DFT results

* 4H-SiC, nearest-neighbor H_{i}–N_{i} pair, 4H polytype, charge 0, Cs symmetry, local vibrational mode: the 8th highest of 8, mostly of atoms other than the defect's H and N, in a phonon gap: DFT (r2SCAN) kinetic energy fraction of the mode localized on the larger contributor of the 2 Si neighbors at 1.69 Å from the defect N 0.16, fraction of the mode's kinetic energy on a C atom 1.09 Å from the defect's H atom 0.11, lesser of the fractional contributions to the mode kinetic energy from the 2 Si neighbours 1.69 Å away from the N of the defect 0.07, mode kinetic energy fraction on the larger contributor of 2 nearby Si atoms 0.07, mode kinetic energy fraction on the smaller contributor of 2 nearby Si atoms 0.07, mode KE fraction on one nearby C 0.02
* Si, nearest-neighbor C_{i}–N_{i} pair, charge 0, Cs symmetry, local vibrational mode: the 3rd highest of 6, shared by the defect's N and C: DFT (r2SCAN) fraction of the mode's kinetic energy localized on the defect's C atom 0.36, fraction of the mode's kinetic energy localized on the defect's N atom 0.33, fraction of the mode's kinetic energy on a Si atom 1.77 Å from the defect's N atom 0.15, fraction of the mode's kinetic energy on a Si atom 1.74 Å from the defect's N atom 0.14, angle of the mode eigenvector to a ⟨100⟩ axis at the defect's carbon atom 22 °
* α-quartz SiO2, nearest-neighbor C_{O}–Ga_{Si} pair, charge -1, C1 symmetry, local vibrational mode: the only one, mainly a stretch of Si-C, in a phonon gap: DFT (r2SCAN) fraction of the mode's kinetic energy localized on the defect's C atom 0.43, mode kinetic energy fraction on the larger contributor of 2 nearby O atoms 0.17, fraction of the mode's kinetic energy on a Si atom 1.78 Å from the defect's C atom 0.14, mode kinetic energy fraction on the smaller contributor of 2 nearby O atoms 0.07, angle between the c axis and the displacement of the defect C atom 49 °
* o-HfO2 (space group #29), nearest-neighbor Si_{Hf}–H_{i} pair, charge +1, C1 symmetry, local vibrational mode: the highest of 2, mainly a stretch of O-H: DFT (r2SCAN) fraction of the mode's kinetic energy localized on the defect's H atom 0.94, fractional contribution to the kinetic energy of the mode from one oxygen atom located 0.98 Å from the defect hydrogen 0.06
* wurtzite GaN (space group P63mc), Li on Ga's site, charge 0, Cs but nearly C3v symmetry, local vibrational mode: the highest of 5, mainly a stretch of N-Li, in a phonon gap: DFT (r2SCAN) fractional contribution to the kinetic energy of the mode from one nitrogen atom located 1.99 Å from the defect lithium 0.54, fractional contribution to the kinetic energy of the mode from one nitrogen atom located 1.95 Å from the defect lithium 0.14, fraction of the mode's kinetic energy localized on the defect's Li atom 0.13